First-principles data

With G0W0@r2SCAN (with r2SCAN's spin-orbit coupling added), we obtain for tetragonal TlInTe2 [I4/mcm] a calculated minimum direct band gap (G0W0+SOC) of 1.21 eV and a calculated Eg,dir − Eg (G0W0+SOC) of 0.10 eV.
Calculations on orthorhombic ordered Hg0.25Cd0.75Te [No. 31] with G0W0@r2SCAN (with r2SCAN's spin-orbit coupling added) yield a calculated minimum direct band gap (G0W0+SOC) of 1.06 eV and a calculated Eg,dir − Eg (G0W0+SOC) of 0.00 eV.
With G0W0@r2SCAN (with r2SCAN's spin-orbit coupling added), we obtain for tetragonal ordered CdTe0.5Se0.5 [No. 115] a calculated minimum direct band gap (G0W0+SOC) of 1.30 eV and a calculated Eg,dir − Eg (G0W0+SOC) of 0.00 eV.
With G0W0@r2SCAN (with r2SCAN's spin-orbit coupling added), we obtain for orthorhombic K3AlSb2 [No. 72] a calculated minimum direct band gap (G0W0+SOC) of 1.92 eV and a calculated Eg,dir − Eg (G0W0+SOC) of 0.06 eV.
Calculations on tetragonal Tl2ZnSnTe4 [No. 121] with G0W0@r2SCAN (with r2SCAN's spin-orbit coupling added) yield a calculated minimum direct band gap (G0W0+SOC) of 0.98 eV and a calculated Eg,dir − Eg (G0W0+SOC) of 0.06 eV.
With G0W0@r2SCAN (with r2SCAN's spin-orbit coupling added), we obtain for triclinic HgTaF6 [No. 2] a calculated minimum direct band gap (G0W0+SOC) of 6.61 eV and a calculated Eg,dir − Eg (G0W0+SOC) of 0.07 eV.
With G0W0@r2SCAN (with r2SCAN's spin-orbit coupling added), we obtain for rhombohedral Rb2YSbS4 [No. 166] a calculated minimum direct band gap (G0W0+SOC) of 2.43 eV and a calculated Eg,dir − Eg (G0W0+SOC) of 0.62 eV.
Calculations on monoclinic InSe [No. 12] with G0W0@r2SCAN (with r2SCAN's spin-orbit coupling added) yield a calculated minimum direct band gap (G0W0+SOC) of 2.33 eV and a calculated Eg,dir − Eg (G0W0+SOC) of 0.03 eV.